Simulation summary

Compound; Space group; Theory; Remark; net spin moment [μB per atom]
WMo₂O₆ (tungsten molybdenum oxide); P4₂nm; r2SCAN+U; -; 0.7
alpha-MoO₃; -; r2SCAN+U; -; 0.0
Ba₃PbSe₄ (barium lead selenide); Pm3̄m; r2SCAN+rVV10; -; 0.0
Al1 F3 H1 K1; Cmmm; r2SCAN+rVV10; -; 0.0
Bi2 Ca1 Ni1 Pt1 Ti1; I2₁2₁2₁; r²SCAN; -; 0.0
Gd₂NpO₆ (gadolinium neptunium oxide); Immm; r2SCAN+U; the magnetic order is undecided; 1.7
La-Mg compound La₄Mg; I4/mmm; r²SCAN; -; 0.1
C1 S2 Sc1 Y2; P6₃/mmc; r²SCAN; the magnetic order is undecided; 0.1
BiInO₃ (bismuth indium oxide); R3c; r²SCAN; -; 0.0
TiSnO₃ (titanium tin oxide); R3̄; HSE06; -; 0.0
Ti₃Pd₂CdO (titanium palladium cadmium oxide); Fd3̄m; r²SCAN; -; 0.0
Cu₄Ga₃Ge (copper gallium germanide); R3; r²SCAN; -; 0.0
B1 La1 N2; P2₁; r2SCAN+rVV10; -; 0.0
Cs12Cu5V6O24; C2/m; r2SCAN+U; the magnetic order is undecided; 0.0
ScP (scandium phosphide); F4̄3m; HSE06+D3; -; 0.0
TiNb₄O₅ (titanium niobium oxide); P4/mmm; GGA-PBEsol; -; 0.0